First-principles data

1. CrSrCsF6 (Imma, no. 74): r2SCAN+U 5p orbital population per Cs atom (occupied states) 6.0, mean energy of the filled cesium 5p states measured from the valence band edge -5.99 eV, 3d orbital population per Cr atom (occupied states) 3.9, mean energy of the filled chromium 3d states measured from the valence band edge -2.12 eV, 2p orbital population per F atom (occupied states) 5.7, mean energy of the filled fluorine 2p states measured from the valence band edge -3.26 eV
2. CsCr5Te8 (C2/m): r2SCAN+rVV10 spontaneous magnetization 0.45 T, spin polarisation at the Fermi level 97 %
3. SnNbTiC (P6_3mc, no. 186): r2SCAN Fermi-level DOS projected onto Ti 3d orbitals (per eV per Ti atom) 0.95, Fermi-level DOS projected onto Nb 4d orbitals (per eV per Nb atom) 1.04, Fermi-level DOS projected onto Sn 5s orbitals (per eV per Sn atom) 0.044, Fermi-level DOS projected onto Sn 5p orbitals (per eV per Sn atom) 0.22, Fermi-level DOS projected onto C 2p orbitals (per eV per C atom) 0.074
4. YCu2Ge (Cmcm): r2SCAN L* value 77, a* (CIELAB colour) -1, colour coordinate b* 1, C* 1
5. SnGaPt4 (P4/mmm, no. 123): r2SCAN cell volume per atom 17.9 Å^3/atom
6. InTi (Pnma, no. 62): r2SCAN mean atoms-in-molecules (AIM) basin volume for Ti 14.1 Å3, mean atoms-in-molecules (AIM) basin volume for In 25.0 Å3
7. Sn6Pd5Mg4 (R3m, no. 160): r2SCAN ΔHf -0.52 eV atom⁻¹
8. Fe2NbTa (Fm-3m, no. 225): r2SCAN real part of the relative permittivity at 633 nm 2.7, ε2 at 633 nm 23
9. K2Mn(SO4)2·4H2O (P-1, no. 2): r2SCAN+U ΔHf -1.57 eV atom⁻¹ [experimental value: K2Mn(SO4)2(H2O)4 (C2/m): formation enthalpy = -884 kcal/mol (298 K)]
10. Pd2MnNa2O6 (C2/m, no. 12): r2SCAN+U shifted to the HSE06 gap refractive index for 589 nm light polarised at an angle of 16° to the a-axis 1.70, refractive index (589 nm, 34° from c) 2.12, refractive index at 589 nm for light polarized at 3° to b 2.99
11. SnNi2LaSb (P4/nmm, no. 129): HSE06 theoretical band gap with SOC 0.00 eV
12. TlZnGaCl4 (P21/m): r2SCAN+rVV10 theoretical SOC-corrected minimum direct gap 3.29 eV
13. Al8Pt3La3 (C2/m, no. 12): r2SCAN density of electronic states at εF 0.45 per eV per atom
14. CdTl2K2F6 (C2/m, no. 12): r2SCAN shifted to the HSE06 gap n (λ = 589 nm, E nearly ⊥ ab) 1.68, refractive index along the b axis at 589 nm 1.68, refractive index for 589 nm light polarised at an angle of 10° to the a-axis 1.71
15. CaRbBr2F (P4/mmm, no. 123): r2SCAN+rVV10 density of states effective mass for electrons 0.37 m₀, effective density of states for electrons at room temperature 5.7e+18 cm^-3, spacing of the two lowest CBs 0.33 eV, effective hole mass 1.8 m₀, effective hole mass for density of states calculations 2.8 m₀, VB effective density of states at room temperature 1.2e+20 cm^-3
16. CdRb3Br5 (I4/mcm, no. 140): r2SCAN+rVV10 mean atoms-in-molecules (AIM) basin volume for Rb 28.5 Å3, mean atoms-in-molecules (AIM) basin volume for Cd 20.5 Å3, mean atoms-in-molecules (AIM) basin volume for Br 41.9 Å3
17. Sn2Y2Sr2S (I4/mmm, no. 139): r2SCAN ΔHf -1.23 eV atom⁻¹
18. SnIn5Sc6 (Immm, no. 71): r2SCAN ΔHf -0.57 eV atom⁻¹
19. Li3Mn2HP4O14 (P1, no. 1): r2SCAN+U electron effective mass 0.65 m₀
20. Cr4MoW3 (P4/mmm, no. 123): r2SCAN Fermi-level DOS projected onto W 5d orbitals (per eV per W atom) 0.22, Fermi-level DOS projected onto Mo 4d orbitals (per eV per Mo atom) 0.27, Fermi-level DOS projected onto Cr 3d orbitals (per eV per Cr atom) 0.59
21. Co3AsO8 (C2/m, no. 12): r2SCAN+U ΔHf -1.04 eV atom⁻¹
22. SnHfSr2O6 (P2_1/c, no. 14): HSE06 theoretical energy gap 5.96 eV
23. Tl3La2ScS6 (C2/m): r2SCAN+rVV10 energy above the convex hull 32 meV per atom, cohesive energy 4.85 eV atom⁻¹, density 5.83 g cm⁻³, formation energy with SOC -1.633 eV atom⁻¹
24. NpInCdCl6 (P-31c, no. 163): r2SCAN+U magnitude of ms(Np) with SOC 3.58 μ_B, total spin magnetic moment with spin-orbit coupling 3.88 μB per formula unit
25. Pb3Tl5Br12 (P-62m, no. 189): r2SCAN+rVV10 DOS at the Fermi level (SOC included) 0.67 per eV per atom
26. Ba6Co5O15 (P1): r2SCAN+U mean-field critical temperature 88 K, Curie–Weiss temperature -53 K
27. RhTaZr2 (P4/mmm, no. 123): r2SCAN ρλ product along the least favorable axis 20.1 ×10⁻¹⁶ Ω m²
28. SnFr6Br8 (R-3, no. 148): r2SCAN+rVV10 minimum Sn–Br interatomic distance 3.00 angstrom, minimum Fr–Br interatomic distance 3.64 angstrom
29. AmRaO3 (R-3c, no. 167): r2SCAN mean atoms-in-molecules (AIM) basin volume for Ra 27.1 Å3, mean atoms-in-molecules (AIM) basin volume for Am 15.4 Å3, mean atoms-in-molecules (AIM) basin volume for O 14.6 Å3
30. Na2TeO4 (P21/c): r2SCAN mean atoms-in-molecules (AIM) basin volume for Na 8.6 Å3, mean atoms-in-molecules (AIM) basin volume for Te 9.0 Å3, mean atoms-in-molecules (AIM) basin volume for O 16.4 Å3
31. Ta2FeS5 (Cmcm, no. 63): r2SCAN+rVV10 Fermi-level DOS projected onto Fe 3d orbitals (per eV per Fe atom) 0.28, Fermi-level DOS projected onto Ta 5d orbitals (per eV per Ta atom) 0.13, Fermi-level DOS projected onto S 3p orbitals (per eV per S atom) 0.039
32. C20H20N4 (P-1): HSE06 theoretical energy gap 3.78 eV